Computed values

Q: What does HISS give for Co at the Rh position (site 2 of 2) in Ru3Rh (P-6m2, no. 187) (with 16.7% cobalt) (remark: doubtful: the cell isn't fully relaxed)?
A: The density of states within about 0.4 eV of the Fermi level is 0.597 states/eV per atom, the spin polarisation near the Fermi level is -1.60 %, the net spin moment of the cell is 0.668 μB and the largest spin moment on one atom is 2.309 μB.

Q: What does HSE06 give for the Sr3AsBi(100) surface (Pmmn, no. 59) (film thickness 9.6 Å)?
A: The mean distance to the nearest neighbour is 3.135 Å, the distance between the film's outermost nuclei is 9.189 Å and the shortest distance between two atoms is 3.066 Å.

Q: What does PET-OMat-S (machine-learned potential) give for the TaPd5Al4(101) surface (P4/mmm, no. 123) (film thickness 11.6 Å)?
A: The surface energy is 1.6 J/m2.

Q: What does r2SCAN give for a neutral missing O atom in LiMnO2 (Fddd, no. 70) (supercell size: 32 atoms, reference: pure elements)?
A: The formation energy is 4.3 eV.

Task: estimate the r2SCAN result for the CaSn2Se3(010) surface (C2/m, no. 12) (film thickness 6.3 Å).
Answer: computed band gap 0.0 eV

Q: What does HISS give for the Nb3Al2C(001) surface (P4_132, no. 213) (film thickness 3.5 Å)?
A: The work function is 4.0 eV.

Q: What does PET-OMat-S (machine-learned potential) give for MgCdZnTe3 (C2, no. 5)?
A: The volume is 33 Å³/atom.

Q: What does LDA give for Mg10NiRh7Bi2 (Imm2, no. 44) (middle dopant pair) (remark: doubtful: it includes the strain energy of another functional's geometry)?
A: The interaction energy of the pair (negative for attraction) is -0.006 eV.

Q: What does r2SCAN give for the YAu2Ga2(100) surface (I4/mmm, no. 139) (film thickness 4.0 Å)?
A: The density of states within about 0.2 eV of the Fermi level is 0.623 states/eV per atom.

Task: estimate the HSE06 result for neutral antisite Sn on the Si sublattice (site 2 of 5) in SnSi11 (C222, no. 21) (supercell size: 48 atoms).
Answer: computed widest gap near the Fermi level 0.944 eV and computed gap between filled and empty levels 0.944 eV

Q: What does HSE06 give for the neutral Ti self-interstitial in Ti2Pd2InSb (Fdd2, no. 43) (supercell size: 24 atoms) (remark: doubtful: the moment doesn't fit the electron count, so bands are partly filled on this k-mesh)?
A: The computed gap between filled and empty levels is 0.000 eV, the net spin moment of the cell is 3.75 μB and the largest spin moment on one atom is 1.381 μB.

Q: What does r2SCAN give for MoRu6Al5 (Immm, no. 71)?
A: The volume is 14 Å³/atom.

Q: What does TM give for CaPdAlSi2 (I-4m2)?
A: The density of states within about 0.4 eV of the Fermi level is 0.215 states/eV per atom.

Task: estimate the r²SCAN+SOC result for a neutral missing Ta atom in ordered Zr0.5Ti0.5TaSi4 (Amm2, no. 38) (supercell size: 36 atoms).
Answer: density of states within about 0.4 eV of the Fermi level 0.296 states/eV per atom

Q: What does r2SCAN give for Fe at the Ni position in D019 Ni3In (1 in every 18 substituted)?
A: The density of states within about 0.4 eV of the Fermi level is 0.805 states/eV per atom, the spin polarisation near the Fermi level is -36.06 %, the net spin moment of the cell is 6.895 μB and the largest spin moment on one atom is 3.115 μB.

Task: estimate the r2SCAN result for the PbCO2Cl(110) surface (C2/m, no. 12) (film thickness 16.6 Å).
Answer: electron affinity 3.3 eV

Task: estimate the EAM (force field) result for the Pt4PdAu(110) surface (P4/mmm, no. 123) (film thickness 7.9 Å).
Answer: surface energy 1.9 J/m2

Task: estimate the LDA result for the CaScCu2Ge2(11-20) surface (P-3m1, no. 164) (film thickness 4.2 Å).
Answer: work function 4.0 eV

Q: What does r²SCAN+rVV10 give for Fe substituting for S in SO3 (P21/c) (1 in 8)?
A: The lattice constant a is 6.099 Å, the lattice constant b is 4.078 Å, the lattice constant c is 8.792 Å, the mean distance from the doped site to its 2 nearest neighbours is 1.561 Å and the change in volume per atom is 1.116 %.

Q: What does HISS give for the CuCdAlS3(010) surface (Cm, no. 8) (film thickness 3.8 Å)?
A: The computed band gap is 3.5 eV.

Task: estimate the MACE-MPA-0 (machine-learned potential) result for Ca4Mg2Co3Rh (C2, no. 5).
Answer: transverse speed of sound in a polycrystal 2.275 km/s and elastic Debye temperature 270.4 K

Task: estimate the vdW-DF2 result for ordered CuIn0.5Al0.5Se2 (I-42m, no. 121) (remark: doubtful: the gap is so narrow that the bands may be crossed or inverted).
Answer: computed smallest direct gap 0.069 eV

Q: What does mBEEF give for the Mg2Pd(100) surface (I4/mcm, no. 140) (film thickness 6.3 Å) (remark: doubtful: it includes the strain energy of another functional's geometry)?
A: The surface energy is 1.3 J/m2.

Task: estimate the HSE06 result for the AcOCl(100) surface (P4/nmm, no. 129) (film thickness 10.5 Å).
Answer: mean distance to the nearest neighbour 2.653 Å, distance between the film's outermost nuclei 8.488 Å and shortest distance between two atoms 2.339 Å